DFT results

formula  case  functional  remark  result
P substituting for Ru at the coincidence interface of RuAl(110) with N-terminated TiN(111)  solute coverage 1 atom per 1.64 nm², 13:21 coincidence cell, 11.3° rotation, TiN strained 1.7% and -1.2%  RPBE  not checked against measurements; an idealized interface, with no sites tried inside the TiN  minimum segregation energy over all sites, relative to a substitutional site in bulk RuAl (negative if bound) -1.16 eV
Ti in place of Ru at the Σ = 9 (221) symmetric tilt grain boundary (tilt axis [1-10]) in CsCl-type RuAl  one impurity atom per 0.80 nm²  RPBE  not checked against measurements  minimum segregation energy over all sites, relative to a substitutional site in bulk RuAl (negative if bound) -0.89 eV
Mo substituting for Al at the coincidence interface of RuAl(110) with Ta-terminated WC-type TaN(0001)  solute occupying an Al site 3.4 Å from the interface plane, one per 1.51 nm², surface cells matched 6:10, rotated by 24.7°, TaN strained 1.6% and -0.5%  r²SCAN  not checked against measurements; an idealized interface, with no sites tried inside the TaN  energy change on moving the solute from a substitutional site in bulk RuAl to the segregation site 0.38 eV
Al-site Cl at the coincidence interface of RuAl(110) on O-terminated α-quartz SiO2(0001)  substitutional solute on the Al sublattice at 0.6 Å from the interfacial plane, 1.26 nm² per solute, 10:6 supercell matching, rotation 0°, in-plane strain in SiO2 of 1.1% and -1%  r²SCAN  not checked against measurements; an idealized interface, with no sites tried inside the SiO2; the partner has distorted; may not be fully relaxed; the host has moments that may be an artifact; the interface was relaxed in a higher electronic state  energy change on moving the solute from a substitutional site in bulk RuAl to the segregation site -3.73 eV
Si substituting for Al at the coincidence interface of RuAl(110) with Ti(0001)  one solute atom per 1.26 nm², matched at 10:18 surface cells, rotated by 5.3°, Ti strained by -2.2% and -4.2%  PBEsol  not checked against measurements; an idealized interface, with no sites tried inside the Ti; a lower structure may exist; a lower, rearranged form isn't counted  minimum segregation energy over all sites, relative to a substitutional site in bulk RuAl (negative if bound) -0.01 eV